We ran r2SCAN+rVV10 on Ag1 Br6 K1 Pd1 in R3, #146 and found that its formation energy is -0.68 eV per atom.

When Br1 Cl1 I3 Rb5 in R3m, #160 is calculated with r2SCAN+rVV10, the calculated band gap is 4.33 eV.

When Cu1 S6 Ta3 in Cmc2₁, #36 (no spin) is calculated with DFT (PBE), the density is 6.90 g/cm³, the cohesive energy is 5.63 eV/atom and the states at Fermi level is 0.46 per eV per atom.

When NiPdAs in P-62m is calculated with DFT (r2SCAN), the density is 9.64 g/cm³, the cohesive energy is 4.18 eV/atom and the states at Fermi level is 0.62 per eV per atom. Experimentally, NiPdAs (majakite) has a density of 10.42 g/cm³ (X-ray density).

When Co3 H4 Mn2 O10 in Cm, #8 is calculated with r2SCAN+rVV10, the formation energy is -1.50 eV per atom.

When Li6 N3 Ni2 in Amm2, #38 is calculated with DFT (r2SCAN) (remark: the magnetic order is undecided), the largest atomic moment is 0.32 μB, the magnetisation is 0.00 T, the size of the spin polarisation at Fermi level is 0.0 % and the lead of parallel spins over the best other order is -2 meV per magnetic atom.

We ran DFT (r2SCAN) on As2 Cs1 F7 in C2/m, #12 and found that its formation energy is -2.40 eV per atom.

When Co1 K2 Mn1 S4 in F222, #22 is calculated with DFT (r2SCAN), the formation energy is -1.01 eV per atom.

When Ca(OH)2 in Pna21 is calculated with r2SCAN+D3, the density is 2.38 g/cm³ and the energy above competing phases is 37 meV/atom. As measured, Ca(OH)2 (portlandite, P-3m1) has a density of 2.23 g/cm³.

When Ba5 Mg2 O11 Th2 in I4/mmm, #139 is calculated with hybrid DFT (HSE06), the calculated least direct gap is 3.75 eV.

We ran hybrid DFT (HSE06) on Ga1 K2 Na1 P2 in Ibam, #72 and found that its calculated band gap is 2.26 eV.

When F12 V5 in P2, #3 is calculated with r2SCAN+U, the energy above competing phases is 23 meV/atom.

We ran hybrid DFT (HSE06) on As3 Be1 Li3 Zn2 in Imm2, #44 and found that its calculated least direct gap is 2.02 eV.

When AlO(OH) in Pmn21 is calculated with PBE0, the calculated least direct gap is 8.55 eV and the density is 3.55 g/cm³. In the lab, it shows a density of 3.533 g/cm³ (δ).

When Ag2F5 in C2/m is calculated with DFT (r2SCAN), the density is 4.53 g/cm³, the energy above competing phases is 5 meV/atom and the cohesive energy is 2.69 eV/atom.

When Rb3BiSe3 in P213 is calculated with HSEsol, the calculated least direct gap is 2.91 eV, the density is 4.52 g/cm³ and the energy above competing phases is -49 meV/atom.

We ran r2SCAN+rVV10 on Li3 O3 Sc1 in Pm3̄m, #221 and found that its calculated band gap is 2.40 eV.

We ran DFT (r2SCAN) on TlF in I41/amd and found that its magnetic moment is 0.00 μB per atom.

When Na1 Sc1 Se1 Te1 in P3m1, #156 is calculated with DFT (r2SCAN), the formation energy is -1.60 eV per atom.

We ran DFT (r2SCAN) on Y₂CH₂ in P3̄m1, #164 and found that its bulk modulus is 99 GPa.

We ran r2SCAN+U on Cr2 Li3 O5 in P1̄, #2 and found that its volume is 8.4 Å³ per atom.

When Na1 Pb1 Sc1 in F4̄3m, #216 is calculated with DFT (r2SCAN), the formation energy is -0.22 eV per atom.

When SbF5 in Cc is calculated with r2SCAN+D4, the magnetic moment is 0.00 μB per atom.

We ran r2SCAN+U on Cu1 F7 V1 in P2₁/m, #11 and found that its formation energy is -2.46 eV per atom.

When ordered ThI₀.₅Cl₃.₅ in C2, #5 is calculated with r2SCAN+rVV10, the density is 4.52 g/cm³.

When Al2 La1 Lu1 O6 in Cm, #8 (no spin) is calculated with DFT (r2SCAN), the density is 7.35 g/cm³ and the cohesive energy is 6.81 eV/atom.

When LiMnCrF6 in P42nm is calculated with DFT (r2SCAN), the magnetic moment is 0.00 μB per atom. In experiments on LiMnCrF6 (phase not stated), the saturation moment per atom is 0.456 μB (4.2 K).

We ran DFT (PBE) on MnF₃ (manganese trifluoride) in Pm3̄m, #221 and found that its density is 3.22 g/cm³, its energy above competing phases is -83 meV/atom, its cohesive energy is 4.29 eV/atom and its states at Fermi level is 0.14 per eV per atom. In experiments on MnF3 (C2/c), the cohesive energy is 4.12 eV per atom (heats of formation). In experiments on MnF3 (triclinic, distorted rhombohedral, P-1), the density is 3.66 g/cm³ (powder, X-ray diffraction).

We ran DFT (r2SCAN) on Nb2OsB2 in P4/mbm and found that its volume is 12.0 Å³ per atom.

We ran r2SCAN+U+rVV10 on Br2 F1 Mo1 in Cmcm, #63 and found that its largest atomic moment is 1.69 μB, its magnetisation is 0.00 T and its lead of parallel spins over the best other order is -94 meV per magnetic atom.

We ran DFT (r2SCAN) on SrCoFeO4 in Cc and found that its density is 4.37 g/cm³, its energy above competing phases is 76 meV/atom and its cohesive energy is 5.17 eV/atom.

When Cl6 Cs3 Ga1 in C222₁, #20 is calculated with r2SCAN+rVV10, the magnetic moment is 0.00 μB per atom.